When S substituting for As (site 1 of 2) in Ga3NPAs (Cm) (1 in 6) is calculated with DFT (r2SCAN), the substitutional energy is -0.24 eV. We ran r2SCAN+SOC on Zr substituting for Y (site 1 of 2) in Y3C (Immm) (1 in 27) (remark: doubtful: it includes the strain energy of another functional's geometry) and found that its substitutional energy is -0.12 eV. We ran PET-OMat-S (machine-learned potential) on a substitutional Ag impurity at the Mg site (Ag_Mg) (10-fold site) in Al3Mg9Ba (C2/m) (1 in 36) and found that its substitutional energy is -0.55 eV. When a substitutional I impurity at the Te site (I_Te) (site 2 of 2) in ordered InTe0.5Se0.25S0.25 (R3m) (1 in 8) is calculated with DFT (LDA) (remark: doubtful: it includes the strain energy of another functional's geometry), the substitutional energy is 0.14 eV. When As substituting for Se in SbSeCl (P63mc) (1 in 18) is calculated with r2SCAN+D4 (remark: doubtful: this method may have relaxed the cell to another structure than the given one), the substitutional energy is 1.27 eV. We ran vdW-DF2 on a substitutional In impurity at the Cd site (In_Cd) in GaCd2CuTe4 (I-42m) (1 in 8) (remark: doubtful: it includes the strain energy of another functional's geometry) and found that its substitutional energy is 0.47 eV. We ran AM05 on a substitutional Pb impurity at the Al site (Pb_Al) in AlSb (1 in 27) (remark: doubtful: it includes the strain energy of another functional's geometry) and found that its substitutional energy is 1.06 eV. When a substitutional Sn impurity at the As site (Sn_As) (next to 1 Al and 3 Ga) in AlGaInAs3 (P3m1) (1 in 12) is calculated with DFT (PBEsol), the substitutional energy is 1.40 eV. We ran N12 on a substitutional Al impurity at the Cu site (Al_Cu) in CuSr2O3 (Immm) (1 in 5) (remark: doubtful: it includes the strain energy of another functional's geometry) and found that its substitutional energy is -3.58 eV. We ran r2SCAN+D3(BJ)-ATM on a substitutional Sn impurity at the Sb site (Sn_Sb) in chalcopyrite ZnGeSb2 (1 in 16) and found that its substitutional energy is 0.53 eV. We ran DFT (PBEsol) on a substitutional Cr impurity at the Rh site (Cr_Rh) in L12 Rh3Ta (1 in 24) and found that its substitutional energy is 1.18 eV. When a substitutional K impurity at the Sr site (K_Sr) (next to 12 Al, 3 Ca and 1 Sr) in ordered Sr0.75Ca0.25Al2 (R3m) (1 in 12) is calculated with SevenNet-0 (machine-learned potential), the substitutional energy is 1.16 eV. When Sn substituting for Ge (site 2 of 3) in CaGeO3 wollastonite (P-1) (1 in 6) is calculated with r2SCAN+D3(BJ)-ATM, the substitutional energy is 1.49 eV. When a substitutional In impurity at the Ge site (In_Ge) in SnGe2As4 (P-42m) (1 in 8) is calculated with DFT (PBEsol) (remark: doubtful), the substitutional energy is 0.18 eV. We ran DFT (r2SCAN) on a substitutional Li atom (Li_W) (12-fold site) in A15 W (1 in 32) (remark: doubtful) and found that its substitutional energy is 2.13 eV. When a substitutional As impurity at the Si site (As_Si) in B2 FeSi (1 in 16) is calculated with DFT (PBEsol), the substitutional energy is 2.13 eV. When a substitutional Cd impurity at the Mn site (Cd_Mn) in MnSr3N3 (Cmcm) (1 in 4) is calculated with r2SCAN+rVV10, the substitutional energy is 2.80 eV. When a substitutional Y impurity at the Sr site (Y_Sr) in SrRaBr4 (R-3m) (1 in 4) is calculated with hybrid DFT (HSE06) (remark: doubtful: it includes the strain energy of another functional's geometry), the substitutional energy is 2.65 eV. When a substitutional P impurity at the Te site (P_Te) in ordered W0.25Mo0.75Se1.5Te0.5 (P-6m2) (1 in 6) is calculated with HSE06+D3(BJ) (remark: doubtful: it includes the strain energy of another functional's geometry), the substitutional energy is 0.35 eV. When a substitutional Cd impurity at the Ru site (Cd_Ru) (site 1 of 3) in Ru7B3 (P63mc) (1 in 28) is calculated with DFT (r2SCAN), the substitutional energy is 1.52 eV. When a substitutional In impurity at the Sn site (In_Sn) (5-fold site) in SnZrS3Se (P1) (1 in 4) is calculated with r2SCAN+rVV10, the substitutional energy is 0.33 eV. When a substitutional Pt impurity at the Al site (Pt_Al) in Al2MgO4 (I41/amd) (1 in 8) is calculated with DFT (r2SCAN), the substitutional energy is 8.45 eV. We ran DFT (PBEsol) on a substitutional Be impurity at the O site (Be_O) (site 1 of 3) in γ-Ti3O5 (1 in 20) and found that its substitutional energy is 5.75 eV. We ran r2SCAN+D3(BJ)-ATM on a substitutional P impurity at the Ga site (P_Ga) in GaAs (1 in 16) and found that its substitutional energy is 2.92 eV. When Pt substituting for Ni (6-fold site) in BaCaNi4Ge2 (P-6m2) (1 in 16) is calculated with DFT (r2SCAN), the substitutional energy is -0.75 eV. We ran optB86b-vdW on a substitutional Se impurity at the O site (Se_O) (next to 1 Ir) in IrBa2O4 (I4/mmm) (1 in 20) (remark: doubtful: it includes the strain energy of another functional's geometry) and found that its substitutional energy is 3.18 eV. We ran vdW-DF2 on a substitutional Se impurity at the Te site (Se_Te) in ordered ZnS0.75Te0.25 (Amm2) (1 in 4) (remark: doubtful: it includes the strain energy of another functional's geometry) and found that its substitutional energy is -0.87 eV. When a substitutional Ge impurity at the In site (Ge_In) in InMg3 (P63/mmc) (1 in 12) is calculated with hybrid DFT (HSE06) (remark: doubtful), the substitutional energy is 0.17 eV. We ran DFT (r2SCAN) on a substitutional Sb impurity at the Si site (Sb_Si) in Ga3Ba2Si (P-6m2) (1 in 4) and found that its substitutional energy is -0.66 eV. When a substitutional Co impurity at the Cu site (Co_Cu) in SnCu4Sc (F-43m) (1 in 16) is calculated with GAM (remark: doubtful: it includes the strain energy of another functional's geometry), the substitutional energy is -0.14 eV. We ran hybrid DFT (HSE06) on a substitutional Cd impurity at the Mg site (Cd_Mg) (6-fold site) in RhMg4Ca (Pmma) (1 in 16) and found that its substitutional energy is -0.07 eV. When a substitutional In impurity at the Ag site (In_Ag) in Ag2Au2Sr (I4/mmm) (1 in 10) is calculated with DFT (PBEsol), the substitutional energy is -0.49 eV.